First-principles data

amorphous ternary oxide containing indium and gallium in a mole ratio of 1 to 5, O atom (of a hydroxyl; neighbours Ga at 2.00 Å (which has 5 O), In at 2.23 Å (6 O), Ga at 2.26 Å (6 O); H at 0.981 Å; 0.98 Å from the defect) at interstitial H (charge +1; as a hydroxyl; nearest metals Ga at 2.4 Å, Ga at 2.6 Å, Ga at 2.7 Å, In at 2.8 Å and In at 2.9 Å); HSE06 on r²SCAN geometries (remark: such values missed their lab check; a learned potential made the glass); quadrupole coupling C_Q of ¹⁷O -5.12 MHz; field-gradient asymmetry η 0.64
AlN (aluminum nitride), nearest-neighbor Ge$_\text{Al}$–Ca$_\text{Al}$ pair, charge -1, spin 1/2, about C1 symmetry, nucleus: N with 3 Al at 1.87 to 1.89 Å and 1 Ge at 2.01 Å, 2.01 Å from the atom with the most spin; r²SCAN on HSE06 geometries (remark: this charge is never the stable one; in a test radical the isotropic part was over 25% off the all-electron value); isotropic ¹⁴N hyperfine coupling a 68.8 MHz; axial ¹⁴N hyperfine coupling b (A∥ = a + 2b) 5.22 MHz
amorphous 5:1:3 indium-gallium-zinc oxide, O atom (bonded to 3 In and 1 Ga; to 1 In and 2 Ga without the defect; 2.55 Å from the defect) at interstitial H (charge -1; as H on metal; nearest metals Zn at 1.7 Å, Zn at 1.9 Å, In at 2.3 Å, Ga at 2.4 Å and Zn at 3.1 Å); r²SCAN (remark: such values missed their lab check; a learned potential made the glass; usually not the lowest form at this charge); quadrupole coupling C_Q of ¹⁷O 3.20 MHz; field-gradient asymmetry η 0.87
ZnO (zinc oxide), nearest-neighbor Vac$_\text{Zn}$–Ag$_\text{Zn}$ pair, charge -2, spin 1/2, about Cs symmetry, nucleus: Ag with 4 O at 1.97 to 2.39 Å, part of the defect and with the most spin; DD-PBE0 on HSE06 geometries (remark: transition-metal guests' couplings missed their lab check; the orbital term is left out, and may be large); isotropic ¹⁰⁷Ag hyperfine coupling a -149 MHz; axial ¹⁰⁷Ag hyperfine coupling b (A∥ = a + 2b) -31.3 MHz
reaction Cu(hfac)(cod)* → Cu(hfac)* + cod* on Al-terminated θ-CuAl2(001) precovered with 15.9 Al per nm², 1.83 nm² cell, cod: 1,5-cyclooctadiene, hfac: hexafluoroacetylacetonate; rev-vdW-DF2 (remark: this method missed its lab check on clean surfaces' barriers; the saddle has no imaginary mode on a rigid slab; the surface itself rearranges; it binds differently on the clean surface); energy of the transition state less that on the clean surface, both relative to the gas -0.03 eV
InMe3 adsorbed on InP(100)-(2×2), ending in P dimers with one H each, coverage 0.72 per nm², reacted: split into InC2H6 (on P) and CH3 (on P), 1 In-C bond opened; HSE06-D3//r²SCAN+rVV10 (remark: not checked against measurements; other products may be lower); reactive adsorption energy from the gas (negative if exothermic) -2.49 eV
initially bare cubic TaN(100), after adsorbing 2.6 H per nm², reaction 1/2 H2(g) → H(surface), 0.77 nm² cell; RPBE//r²SCAN+rVV10 (remark: not checked against measurements; r2SCAN+rVV10's magnetism here may be an artefact; the starting surface has a lower form); mean reaction energy (from zero up to this coverage) -0.23 eV; mean reaction energy (from 1.3 per nm² up to this coverage) -0.20 eV
4H-SiC (space group P63mc), Mg on Si's site next to P on Si's site, 4H polytype, charge 0, spin 1/2, on the quasi-cubic site of Si and the quasi-cubic site of Si, about C1 symmetry, nucleus: Si with 4 C at 1.85 to 1.91 Å, 1.85 Å from the atom with the most spin; PBEsol on HSE06 geometries; net spin on the atom (in its Voronoi cell) 0.008 electrons
zinc-blende CdTe (space group F-43m), Zr on Cd's site, charge +2, atom: Cd with 4 Te at 2.81 to 2.98 Å, 4.7 Å from the defect; PBEsol ΔSCF on r²SCAN geometries (remark: such values missed their lab check, which had only other elements); core-level Cd 3d binding-energy shift (relative to the perfect crystal) 0.53 eV
the reaction Ru(MeCp)2* → Ru(MeCp)* + (MeCp)* on Ru(0001) precovered with 7.5 O per nm², 1.59 nm² cell; harmonic transition-state theory on rev-vdW-DF2 (remark: this method missed its lab check on clean surfaces' barriers; DFT didn't follow the whole path; may be too fast, as any rise to the separated fragments isn't counted); log10 of the forward rate constant in s⁻¹ (200 °C) -7.3; log10 of the forward rate constant in s⁻¹ (300 °C) -3.7; log10 of the forward rate constant in s⁻¹ (400 °C) -1.2; log10 of the reaction probability per collision from the gas (300 °C, if the layer doesn't block it) -9.4
intermediate of the gas-phase ligand exchange Ru(acac)2(CO)2 + AlCl3 → Ru(acac)Cl(CO)2 + Al(acac)Cl2, singlet, with both the old and the new bonds; acac: acetylacetonate; PBE0-D3(BJ)//ωB97X-D3(BJ) (remark: not checked against measurements); enthalpy at 298 K relative to the separated reactants -151.4 kJ/mol
strained H:Si(001)-2×1 (ε$_{∥}$ = −3.0%), neutral S atom on Si's site, 2.22 nm² surface cell; HSE06-D3(BJ)//r²SCAN+rVV10 (remark: r2SCAN+rVV10 missed its lab check; a carrier lies partly on the slab's underside; includes a rearrangement of the surface; its electronic state is in doubt); segregation energy from the ninth atomic layer to the top atomic layer (negative if favourable) -0.89 eV; segregation energy from the ninth atomic layer to the second atomic layer (negative if favourable) -0.63 eV; segregation energy from the ninth atomic layer to the third atomic layer (under a dimer row) (negative if favourable) -0.72 eV
TiN (titanium nitride) (space group #225), ordered W-for-Ti substitution (1 per 8 Ti sites), neutral Ti7WN8 cell of symmetry Fm-3m; GGA-PBEsol; mean lattice constant a (of the host's cell) 4.215 Å
single NbOCl$_{2}$ sheet adopting the NbOI$_{2}$ crystal structure, under -2% uniaxial strain along the chain axis, halide-bridged axis clamped, relaxed from polar starting geometry; PBEsol with spin-orbit coupling (remark: not checked against measurements; it has no polar well); valence band maximum relative to the vacuum above (at S) -5.978 eV; conduction band minimum relative to the vacuum above (at Γ) -5.294 eV
Mo(110) with no preadsorbed species, band of the in-plane vibration of H bonded to three Mo (mixed with the up-and-down vibration of H bonded to three Mo; the lower in wavenumber of 2 such; one mode per cell) at the reacting site before the step Cl* + H* → HCl (earlier: HCl dissociates at a bond to H), 1.1 nm² supercell; rev-vdW-DF2 (remark: not checked against measurements); infrared intensity (per cell, field normal to the surface) 0.4 km/mol
cleavage of the Si–O bond in the cluster model Si(NH$_{2}$)$_{3}$–OSiH$_{3}$ of silicon oxynitride by HF with HCl in water, 3 extra explicit H2O, [preassociated etchant] = 1 M, associative mechanism; PBE0-D3(BJ)/SMD//B3LYP-D4 (remark: this method missed its lab check; in ωB97M-V/SMD it lies below a neighboring minimum, so is no barrier from that side); Gibbs energy of the third transition state relative to the separated reactants (H transfer, 25 °C) -81.3 kJ/mol; Gibbs energy of the fifth transition state relative to the separated reactants (Si-O breaks, 25 °C) -62.9 kJ/mol